Simulation summary

## L12 MnNi3 (Pm-3m)
RPBE results
density of electronic states g(E) within roughly 0.2 eV on either side of the Fermi level: 0.931 states/eV per atom
spin polarization near the Fermi level: -4.09 %
maximum atom-resolved spin moment: 3.212 μB
observed: ordered moment = 3.18 μB (Cu3Au type, ordered, for Mn, 298 K, neutron diffraction)

## MgO (Fm-3m), (001) surface, 17.0 Å film
PBE results
ionization potential (IP): 5.23 eV
observed: MgO (Fm-3m): ionisation energy = 6.7 eV (MIES)